At the r2SCAN+rVV10, against HSE06's band edges level, As on the Se site in orthorhombic CaGeOSe₂ (P2₁2₁2₁) shows an energy of the defect's acceptor level (E_VBM = 0) of 1.57 eV, an ionisation energy of the defect's deepest level with respect to the closer band edge of 1.57 eV, an acceptor-related emission peak energy of 1.38 eV and a defect capture barrier Eb (classical) of 1.09 eV.